Compound & Case & Functional & Remark & Isotropic 67Zn hyperfine parameter at the most spin-polarized atom in charge state +1 [MHz] \\
\hline
missing O atom near the interface of amorphous HfO2 with amorphous InGaZn4O7 & 0.2 Å into the amorphous HfO2 from interface 1, at a site bonded to 2 Hf + 1 Zn & HSE06 & one site in one model; this method missed its lab check & 357.5 \\